Computed values

amorphous In-Ga-Zn oxide (In:Ga:Zn = 5:1:6), Zn atom (bonded to 4 O at 1.90 to 2.06 Å) (the lower in coupling of 2 such), defect-free, quenched sample 2 | LAK on r²SCAN geometries (remark: such values missed their lab check; a learned potential made the glass) | zinc-67 quadrupolar coupling C_Q: -14.3 MHz